First-principles data

According to r2SCAN-D4//ωB97X-D3(BJ), the gas-phase reaction in which HCl adds oxidatively to the acetylacetonato complex Ir(acac)(CO) to produce IrH(acac)Cl(CO) (acac: acetylacetonate) (remark: the same calculation in ωB97M-V missed its lab check on transition metals' reaction enthalpies) has a ΔH$_{r}$(T = 298 K) of -210.2 kJ mol⁻¹.